{"compound": "Bi2Hf31Ti11O88", "space_group": "P1", "method": "HSE06", "calculated band gap [eV]": 2.03}
{"compound": "Ac3Ni4Rh2B6C3", "space_group": "I4/mmm, No. 139", "method": "r²SCAN", "calculated band gap [eV]": 0.00}
{"compound": "RbSrSb", "space_group": "P4/nmm, No. 129", "method": "HSE06", "calculated band gap [eV]": 1.85}
{"compound": "TaNbO2NF3", "space_group": "Pnma, No. 62", "method": "r²SCAN+rVV10", "calculated band gap [eV]": 2.34}
{"compound": "BaSrTa2O7", "space_group": "Immm, No. 71", "method": "HSE06", "calculated band gap [eV]": 3.75}
{"compound": "FeMoN2", "space_group": "P63/mmc, No. 194", "method": "r²SCAN", "calculated band gap [eV]": 0.00}
{"compound": "silicon", "space_group": "P-3m1, No. 164", "method": "HSE06", "calculated band gap [eV]": 0.92, "measured": "Si (Fd-3m): band gap 1.11 eV (300 K)"}
{"compound": "YCu2ScTe2Se2", "space_group": "R3m", "method": "HSE06", "calculated band gap [eV]": 1.38}
{"compound": "EuZnIn12Se7S7", "space_group": "P1, No. 1", "method": "HSE06", "calculated band gap [eV]": 1.14}
{"compound": "La3Bi2Ga3O12", "space_group": "Ia-3d", "method": "r²SCANh", "calculated band gap [eV]": 3.03}
{"compound": "In3SbS6", "space_group": "P21/m, No. 11", "method": "r²SCAN+rVV10", "calculated band gap [eV]": 1.85}
{"compound": "Hf2TiO6", "space_group": "P212121", "method": "HSE06", "calculated band gap [eV]": 5.13}
{"compound": "NaPrO2", "space_group": "I41/amd, No. 141", "method": "r²SCAN+rVV10", "remark": "4f levels left out", "calculated band gap [eV]": 3.93}
{"compound": "Sr19In2Sn19O40", "space_group": "P1", "method": "HSE06+D3", "calculated band gap [eV]": 1.34}
{"compound": "Ga11AlO18", "space_group": "P3", "method": "HSE06", "calculated band gap [eV]": 4.90}
{"compound": "Cu2HgSiO4", "space_group": "I-42m", "method": "HSE06", "calculated band gap [eV]": 0.00}
{"compound": "Ag4Cd8In4TeSe15", "space_group": "Pm, No. 6", "method": "HSEsol", "calculated band gap [eV]": 1.07}
{"compound": "Ti2(CN2)N2", "space_group": "Immm, No. 71", "method": "r²SCAN", "calculated band gap [eV]": 0.93}
{"compound": "Ba2PbTiO6", "space_group": "Pm, No. 6", "method": "G0W0 with spin-orbit coupling", "calculated band gap [eV]": 2.30}
{"compound": "RbKAgSeCl", "space_group": "Cmc21, No. 36", "method": "r²SCAN+rVV10", "calculated band gap [eV]": 0.81}
{"compound": "tetragonal cesium azide", "space_group": "I4/mcm, No. 140", "method": "HSE06", "calculated band gap [eV]": 5.44}
{"compound": "CuGa3TeS4", "space_group": "P1, No. 1", "method": "HSE06", "calculated band gap [eV]": 2.40}
{"compound": "Tl(OH)F2·H2O", "space_group": "Cm, No. 8", "method": "r²SCAN+rVV10", "calculated band gap [eV]": 2.71}
{"compound": "ZnAl6As4Se4", "space_group": "Pm, No. 6", "method": "G0W0 with spin-orbit coupling", "calculated band gap [eV]": 2.90}